Calculated properties

compound & system & functional & remark & shortest Co-Ir distance from the solute [Å] & shortest Co-Al distance from the solute [Å] & Bader charge of the Co solute [e] & Hirshfeld magnetic moment of the Co solute [μB] & Voronoi volume of the Co solute [Å³] \\
\hline
Co replacing Ir at the coincidence interface of IrAl(110) with O-terminated α-quartz SiO$_{2}$(0001) & preferred site, area per solute 1.27 nm², surface cell ratio 10:6, relative rotation 0°, residual SiO$_{2}$ strain 1.4% / -0.6% & r²SCAN & an idealized interface, with no sites tried inside the SiO2; the partner has distorted; the host has moments that may be an artifact & 2.58 & 2.84 & 0.47 & 2.15 & 17.7 \\